Relaxed structures from a DFT study of one Pb atom on free-standing monolayer h-BN with a 21.8° tilt boundary of pentagons and heptagons, with N-N bonds

They can include metastable forms and reference structures, such as a clean host or a free molecule. Learned potentials proposed many of the starting structures, and made any amorphous part.

A slab (B48N48Pb), relaxed in r2SCAN+rVV10:
97
Lattice="13.253 0 0 0 19.338 0 0 0 14" pbc="T T F"
N 2.389 8.416 4.998
N 9.017 8.414 5.012
B 3.221 9.592 5.049
B 0.991 10.423 5.047
B 7.618 10.421 5.047
N 2.39 10.768 4.983
N 9.016 10.767 4.981
B 0.992 8.764 5.06
B 7.618 8.762 5.068
B 9.848 9.592 5.054
N 4.662 9.593 5.279
N 11.289 9.596 5.281
B 2.874 7.178 5.447
N 6.621 7.805 5.401
N 13.248 7.806 5.396
B 5.21 8.19 5.427
B 11.84 8.195 5.434
B 5.212 11 5.403
B 11.838 11.002 5.401
N 6.621 11.385 5.363
N 13.248 11.386 5.364
B 2.875 12.012 5.416
B 9.501 12.013 5.41
B 9.501 7.184 5.479
N 4.301 7.049 5.618
N 10.929 7.057 5.646
N 4.302 12.143 5.581
N 10.928 12.145 5.575
B 7.105 12.738 5.65
N 1.899 6.157 5.74
B 0.48 6.458 5.701
B 7.103 6.459 5.716
B 0.479 12.739 5.652
N 1.9 13.036 5.696
N 8.526 13.037 5.69
N 8.526 6.164 5.779
B 4.764 5.713 5.93
B 4.766 13.482 5.877
B 11.393 13.484 5.869
N 6.171 13.793 5.935
N 12.798 13.795 5.932
N 6.17 5.405 6.005
N 12.799 5.407 6.009
B 11.402 5.742 6.005
B 2.379 14.344 6.047
B 9.005 14.346 6.038
B 2.378 4.851 6.098
N 3.815 14.546 6.118
N 10.441 14.548 6.106
N 3.813 4.649 6.169
B 8.99 4.872 6.191
B 0.014 15.135 6.224
B 6.64 15.134 6.225
N 1.424 3.785 6.338
B 0.015 4.066 6.302
B 6.636 4.065 6.3
N 10.441 4.69 6.346
N 1.426 15.411 6.285
N 8.052 15.412 6.277
N 8.049 3.791 6.379
B 4.296 15.861 6.445
B 10.923 15.863 6.431
N 5.707 2.987 6.526
B 4.294 3.333 6.489
N 5.709 16.207 6.477
N 12.335 16.209 6.469
B 1.894 2.448 6.612
B 8.52 2.453 6.645
N 12.336 2.992 6.555
B 10.928 3.339 6.582
B 1.896 16.743 6.576
B 8.521 16.745 6.564
N 0.985 1.288 6.697
N 7.613 1.292 6.711
B 6.202 1.611 6.714
B 12.83 1.61 6.721
N 3.321 16.869 6.725
N 9.947 16.872 6.707
B 6.203 17.582 6.68
B 12.83 17.582 6.677
N 0.987 17.903 6.675
N 7.612 17.905 6.671
N 3.32 2.321 6.753
N 9.947 2.325 6.791
B 1.555 19.263 6.84
B 8.181 19.264 6.841
N 5.185 0.639 6.924
N 11.812 0.64 6.936
B 10.44 18.157 6.949
N 5.186 18.549 6.918
N 11.812 18.55 6.91
B 3.812 1.031 6.974
B 10.439 1.03 6.99
B 3.813 18.156 6.963
N 2.95 19.262 7.096
N 9.576 19.261 7.091
Pb 10.419 5.359 9.019
